crystal	space group	method	remark	energy of mixing from ScHfCu2 and ScHfAg2 in the P4/mmm structure [meV/atom]
Ag1 Cu3 Hf2 Sc2	#107	revPBE	doubtful: it includes the strain energy of another functional's geometry	14.42